First-principles data

r²SCAN predicts that monoclinic Ta3Se2S2 [Cm] (remark: doubtful: it includes the strain energy of another functional's geometry) has an energy of mixing ΔE_mix (reference states: Ta3S4 and Ta3Se4, both in space group C2/m) of 12.71 meV atom⁻¹.